1. α-cristobalite SiO2(101) with single silanols (one OH per surface Si) at 4.9 per nm², reaction O-Si(OEt)3* + H2O + H2O → O-Si(OH)(OEt)2* + EtOH + H2O (co-reactant's ligand exchange; following O-H* + Si(OEt)4 → O-Si(OEt)3* + EtOH; the grafted Si is bonded to one O of the surface), lateral cell area of 1.63 nm²: ωB97M-V//r²SCAN+rVV10 with a CCSD(T) cluster correction (remark: not checked against measurements) energy of co-adsorbing both molecules ahead of reaction (negative when bound) -1.12 eV, reaction energy from separated reactants to separated products 0.25 eV, energy change from separated reactants to products still adsorbed on the surface -0.37 eV, energy required to desorb both gaseous products 0.62 eV
2. β-Si3N4(0001) surface with 6.0 NH2 groups and 6.0 NH groups per nm², etch step (*N)2(*NH)SiH + HF(g) + H2O(g) → (*N)2(*NH)SiF + H2(g) + H2O(g) (HF replacing H, with H2O as the proton's relay), 1.50 nm² slab model: RPBE//r²SCAN+rVV10 (remark: not checked against measurements) simultaneous adsorption energy of both reactant molecules (below zero when bound) -0.65 eV